Computed values

Calculations on intermetallic TaCu2Al (Fm-3m) with vdW-DF3-opt2 (remark: doubtful) yield a density of states N(E) averaged over approximately EF ± 0.2 eV of 0.579 states/eV per atom.
With optB88-vdW, we obtain for ZrMoN2 (zirconium molybdenum nitride) (Pmmn) (lattice parameters set to ZrTiN2 values) a density of states N(E) averaged over approximately EF ± 0.2 eV of 0.583 states/eV per atom.
Calculations on KAgBiCl6 (potassium silver bismuth chloride) (C2) with DFT-PBEsol (remark: doubtful: the average over energy may be far from the value at the Fermi level itself, and can even change the other way) yield a density of states N(E) averaged over approximately EF ± 0.2 eV of 0.599 states/eV per atom.
With DFT-r2SCAN, we obtain for intermetallic Zr3Sc2Zn (P4/mmm) a density of states N(E) averaged over approximately EF ± 0.2 eV of 1.177 states/eV per atom.
Calculations on Al3Ga2N4As (R3m) with PBEsol+D3(BJ) yield a density of states N(E) averaged over approximately EF ± 0.2 eV of 0.131 states/eV per atom.
With HISS+SOC, we obtain for intermetallic SrAuNiZn (R3m) a density of states N(E) averaged over approximately EF ± 0.2 eV of 0.422 states/eV per atom and an average Fermi velocity of 6.419 10⁵ m/s.
Calculations on intermetallic Rh2PdZn3 (P4/mmm) (at 8 gigapascals) with r²SCAN+D3(BJ)-ATM yield a density of states N(E) averaged over approximately EF ± 0.2 eV of 0.343 states/eV per atom.
With DFT-r2SCAN, we obtain for intermetallic PtMn (Pm-3m) (lattice parameters set to NiMn values) a density of states N(E) averaged over approximately EF ± 0.2 eV of 0.494 states/eV per atom, an average Fermi velocity of 6.500 10⁵ m/s, a spin polarization ratio near the Fermi energy of -47.16 % and a highest spin magnetic moment among all atomic sites of 3.929 Bohr magnetons. Experimentally, unstrained PtMn (tetragonal, P4/mmm) has an ordered moment of 4.3 μB (for Mn, 290 K).
With WC, we obtain for intermetallic Ag2Cu3Zn (P4/mmm) a density of states N(E) averaged over approximately EF ± 0.2 eV of 0.296 states/eV per atom.
Calculations on CaPdGe (calcium palladium germanide) (P63/mmc) with vdW-DF-cx yield a density of states N(E) averaged over approximately EF ± 0.2 eV of 0.531 states/eV per atom.
Calculations on Ru4GeSi (P4/mmm) with DFT (LDA) yield a density of states N(E) averaged over approximately EF ± 0.2 eV of 1.310 states/eV per atom.
Calculations on intermetallic VTa (Cmmm) (lattice parameters set to VMo values) with OFR2 yield a density of states N(E) averaged over approximately EF ± 0.2 eV of 1.512 states/eV per atom, an average Fermi velocity of 4.362 10⁵ m/s, an orientationally averaged unscreened plasma frequency of 8.390 eV and a directionally averaged resistivity–mean free path product of 3.750 10⁻¹⁶ Ω m².
Calculations on intermetallic ZrAuZn2 (Fm-3m) (lattice parameters set to TiAuZn2 values) with DFT-r2SCAN yield a density of states N(E) averaged over approximately EF ± 0.2 eV of 0.438 states/eV per atom, an average Fermi velocity of 5.000 10⁵ m/s, an orientationally averaged unscreened plasma frequency of 4.786 eV and a directionally averaged resistivity–mean free path product of 12.30 10⁻¹⁶ Ω m².
Calculations on ruthenium monoboride (P63/mmc) with DFT-PBEsol yield a density of states N(E) averaged over approximately EF ± 0.2 eV of 0.248 states/eV per atom, an average Fermi velocity of 6.863 10⁵ m/s, a G_Hill of 219.6 GPa, a modulus of elasticity (Hill average) of 539.3 GPa, an E − E(P-6m2) of 77.56 meV per atom and a ν (Hill average) of 0.228.
With OFR2, we obtain for In2GaNSb2 (P3m1) ((11-20)-plane biaxial strain: +3%) a density of states N(E) averaged over approximately EF ± 0.2 eV of 0.221 states/eV per atom.
With DFT-PBEsol, we obtain for ordered In1.5Al0.5Se3 (R3) ((0001)-plane biaxial strain: -1.5%) a density of states N(E) averaged over approximately EF ± 0.2 eV of 0.103 states/eV per atom, a strain energy Es of 4.545 meV per atom and a ⟨σ∥⟩ (tension positive) of -2.051 GPa.